r2SCAN+D3(BJ) predicts that In4Al2AsSb5 (P3m1) (+1% biaxial strain in the (0001) plane) has a strain energy per atom of 2.059 meV atom⁻¹ and an average in-plane stress (σ_xx + σ_yy)/2 (tensile > 0) of 1.026 GPa.

DFT-LDA predicts that 1T-HfS2 (P-3m1) (+3% uniaxial strain along [1-100]) has a strain energy per atom of 7.819 meV atom⁻¹ and a uniaxial tensile stress (negative in compression) of 4.171 GPa.

r2SCAN meta-GGA predicts that orthorhombic scandium gallium aluminum nitride (ScGaAlN₃) (Imm2) (uniaxial [010] strain of +1.5%) has a strain energy per atom of 1.666 meV atom⁻¹ and a uniaxial tensile stress (negative in compression) of 3.725 GPa.

GFN1-xTB (tight binding) gives tetragonal gallium aluminum phosphide (GaAl₄P₅) (I4̄) ((001) biaxial strain, ε = +1.6%) a strain energy per atom of 3.208 meV atom⁻¹ and an average in-plane stress (σ_xx + σ_yy)/2 (tensile > 0) of 1.492 GPa.

DFT-LDA predicts that orthorhombic Li₂CdGeSe₂Te₂ (Fmm2) ((010) biaxial strain, ε = -1%) has a strain energy per atom of 1.100 meV atom⁻¹ and an average in-plane stress (σ_xx + σ_yy)/2 (tensile > 0) of -0.631 GPa.

r2SCAN meta-GGA predicts that InGaO3 (R3c) (-0.75% biaxial strain in the (0001) plane) has a strain energy per atom of 1.655 meV atom⁻¹ and an average in-plane stress (σ_xx + σ_yy)/2 (tensile > 0) of -3.238 GPa.

r2SCAN meta-GGA gives RbKBr2F2 (Cmcm) (+3% biaxial strain in the (100) plane) a strain energy per atom of 6.974 meV atom⁻¹ and an average in-plane stress (σ_xx + σ_yy)/2 (tensile > 0) of 1.337 GPa.

DFT-LDA predicts that rhombohedral GeSb₂Se₄ (R3̄m) (uniaxial [0001] strain of -2.25%) has a strain energy per atom of 2.093 meV atom⁻¹ and a uniaxial tensile stress (negative in compression) of -1.248 GPa.

r2SCAN meta-GGA gives sinoite (Si₂N₂O) (biaxially strained by +1.6% in the (100) plane, cell otherwise fixed) a strain energy per atom of 6.375 meV atom⁻¹ and an average in-plane stress (σ_xx + σ_yy)/2 (tensile > 0) of 5.396 GPa.

CHGNet 0.3.0 (machine-learned potential) predicts that MnP-type VS ((001) biaxial strain, ε = +1%) has a strain energy per atom of 1.696 meV atom⁻¹ and an average in-plane stress (σ_xx + σ_yy)/2 (tensile > 0) of 1.639 GPa.

optB88-vdW predicts that orthorhombic strontium hafnium oxide (SrHfO₃) (Cmcm) ((001) biaxial strain, ε = -1.5%) has a strain energy per atom of 5.768 meV atom⁻¹ and an average in-plane stress (σ_xx + σ_yy)/2 (tensile > 0) of -4.576 GPa.

DFT-LDA predicts that rhombohedral In₃Ga₂AsSb₄ (R3m) (uniaxial [0001] strain of -2.25%) has a strain energy per atom of 4.072 meV atom⁻¹ and a uniaxial tensile stress (negative in compression) of -1.928 GPa.

MS0 gives Cu2O (Pn-3m) (+3% uniaxial strain along [110]) a strain energy per atom of 1.226 meV atom⁻¹ and a uniaxial tensile stress (negative in compression) of 0.868 GPa.

rVV10 gives SbSeCl (C2/m) (+2% biaxial strain in the (100) plane) a strain energy per atom of 2.928 meV atom⁻¹ and an average in-plane stress (σ_xx + σ_yy)/2 (tensile > 0) of 0.814 GPa.

r2SCAN meta-GGA predicts that tetragonal magnesium zinc oxide (Mg₂ZnO₃) (I4/mmm) (uniaxial [110] strain of +1.2%) has a strain energy per atom of 0.876 meV atom⁻¹ and a uniaxial tensile stress (negative in compression) of 2.549 GPa.

MACE-MPA-0 (machine-learned potential) predicts that BiNbO4 (C2/c) (+2% biaxial strain in the (001) plane) has a strain energy per atom of 3.752 meV atom⁻¹ and an average in-plane stress (σ_xx + σ_yy)/2 (tensile > 0) of 1.798 GPa.

r2SCAN meta-GGA predicts that MgZnCd2Te4 (Cm) (+1.5% biaxial strain in the (010) plane) has a strain energy per atom of 3.362 meV atom⁻¹ and an average in-plane stress (σ_xx + σ_yy)/2 (tensile > 0) of 1.076 GPa.

rVV10 predicts that coloradoite (HgTe) (biaxially strained by +2.4% in the (001) plane, cell otherwise fixed) has a strain energy per atom of 9.558 meV atom⁻¹ and an average in-plane stress (σ_xx + σ_yy)/2 (tensile > 0) of 1.612 GPa.

AM05 predicts that tetragonal indium aluminum phosphide (InAlP₂) (P4̄m2) ((001) biaxial strain, ε = +3%) has a strain energy per atom of 12.75 meV atom⁻¹ and an average in-plane stress (σ_xx + σ_yy)/2 (tensile > 0) of 2.937 GPa.

r2SCAN+SOC gives Pb2Sn2SeTe3 (R3m) (-0.5% biaxial strain in the (0001) plane) a strain energy per atom of 0.327 meV atom⁻¹ and an average in-plane stress (σ_xx + σ_yy)/2 (tensile > 0) of -0.306 GPa.

PET-MAD-S 1.6 (machine-learned potential) predicts that tetragonal silver tin antimonide (Ag₄SnSb) (P4/mmm) ((110) biaxial strain, ε = +0.5%) has a strain energy per atom of 0.272 meV atom⁻¹ and an average in-plane stress (σ_xx + σ_yy)/2 (tensile > 0) of 0.457 GPa.

optB88-vdW predicts that hexagonal CaCdAsH (P6₃mc) (+1.5% strain along [112̄0], no Poisson relaxation) has a strain energy per atom of 1.279 meV atom⁻¹ and a uniaxial tensile stress (negative in compression) of 1.302 GPa.

DFT-LDA gives anticotunnite Li₂O (uniaxial [100] strain of -0.8%) a strain energy per atom of 0.310 meV atom⁻¹ and a uniaxial tensile stress (negative in compression) of -1.524 GPa.

SevenNet-0 (machine-learned potential) predicts that trigonal barium iridium rhodium oxide (BaIrRhO₆) (P312) (uniaxial [0001] strain of -1%) has a strain energy per atom of 0.288 meV atom⁻¹ and a uniaxial tensile stress (negative in compression) of -0.583 GPa.

PET-MAD-S 1.6+D3(BJ) (machine-learned potential) predicts that orthorhombic cesium rubidium magnesium bromide (CsRb₂MgBr₅) (Immm) ((100) biaxial strain, ε = -0.75%) has a strain energy per atom of 0.556 meV atom⁻¹ and an average in-plane stress (σ_xx + σ_yy)/2 (tensile > 0) of -0.326 GPa.

GFN1-xTB (tight binding) predicts that wurtzite InP (+4.5% [112̄0]/[0001] shear strain) has a strain energy per atom of 3.412 meV atom⁻¹ and a stress in shear of 0.910 GPa.

MACE-MPA-0 (machine-learned potential) predicts that rhombohedral lithium cadmium tin bromide (Li₂CdSnBr₆) (R3) (biaxially strained by +1.5% in the (101̄0) plane, cell otherwise fixed) has a strain energy per atom of 2.070 meV atom⁻¹ and an average in-plane stress (σ_xx + σ_yy)/2 (tensile > 0) of 0.733 GPa.

N12 gives orthorhombic Cd₃Hg₂S₄Te (Imm2) ((100) biaxial strain, ε = +3%) a strain energy per atom of 11.27 meV atom⁻¹ and an average in-plane stress (σ_xx + σ_yy)/2 (tensile > 0) of 2.366 GPa.

DFT (PBEsol) gives rhombohedral Lu₂BiSbO₆ (R3) (biaxially strained by +1% in the (0001) plane, cell otherwise fixed) a strain energy per atom of 1.478 meV atom⁻¹ and an average in-plane stress (σ_xx + σ_yy)/2 (tensile > 0) of 1.500 GPa.

PET-OMat-S (machine-learned potential) gives wurtzite MgTe (P6₃mc) (+1.5% [112̄0]/[0001] shear strain) a strain energy per atom of 0.255 meV atom⁻¹ and a stress in shear of 0.157 GPa.

vdW-DF3-opt2 predicts that trigonal intermetallic CaScCu₂Pb₂ (P3̄m1) ((0001) biaxial strain, ε = +0.5%) (remark: doubtful) has a strain energy per atom of 0.678 meV atom⁻¹.

PET-OMat-S (machine-learned potential) predicts that tetragonal manganese gallium germanide (MnGaGe) (P4/nmm) ((100) biaxial strain, ε = -3.6%) has a strain energy per atom of 23.44 meV atom⁻¹ and an average in-plane stress (σ_xx + σ_yy)/2 (tensile > 0) of -7.696 GPa.